Within ωB97X-D3(BJ), gaseous dmp (name: 3-dimethylaminopropyl radical) is found to have a Hirshfeld ρ_s(N) of 0.00 and a spin population on each CH3 group (Hirshfeld) of 0.00.